Computed values

According to PBE, Co6TiGe6 (P6/mmm) has a density of states within about 0.4 eV of the Fermi level of 0.819 states/eV per atom. At the PBE level, AlTa3C2 (P6_3/mmc) shows a density of states within about 0.4 eV of the Fermi level of 0.205 states/eV per atom. According to PBE+D3(BJ), Nb2Bi4Te5Se (P3m1) (in the unit cell of Bi4Sb2Te5Se) has a density of states within about 0.4 eV of the Fermi level of 0.924 states/eV per atom. According to TPSS, SbB2N3 (Cmcm) has a density of states within about 0.4 eV of the Fermi level of 0.293 states/eV per atom. At the BLYP level, orthorhombic perovskite NbSrO3 shows a density of states within about 0.4 eV of the Fermi level of 0.262 states/eV per atom. According to PBE, Co10B4CTe (I422) (-3% biaxial strain in the (001) plane, other dimensions held) has a density of states within about 0.4 eV of the Fermi level of 0.916 states/eV per atom, a spin polarisation near the Fermi level of -13.24 %, a largest spin moment on one atom of 0.240 μB and a mean in-plane stress, positive in tension of -18.72 GPa. At the PBE level, ordered W0.5Mo0.5Al5 (P312) (-0.5% uniaxial deformation along [11-20]) shows a density of states within about 0.4 eV of the Fermi level of 0.186 states/eV per atom, an energy relative to the unstrained cell of 0.284 meV/atom and a uniaxial stress, positive in tension of -1.131 GPa. According to PBE, AlNb4Te8 (F-43m) (remark: doubtful) has a density of states within about 0.4 eV of the Fermi level of 0.557 states/eV per atom.